Computed values

At the DD-PBE0 on HSE06 geometries level, Mg on Si's site next to P on Si's site in 4H-SiC in P63mc (4H polytype, charge 0, spin 1/2, on the quasi-cubic site of Si and the quasi-cubic site of Si, about C1 symmetry, nucleus: Si with 4 C at 1.87 to 1.89 Å, 1.87 Å from the atom with the most spin) (remark: the isotropic part lacks core polarization) shows an isotropic ²⁹Si hyperfine coupling a of 24.4 MHz and an axial ²⁹Si hyperfine coupling b (A∥ = a + 2b) of 0.39 MHz.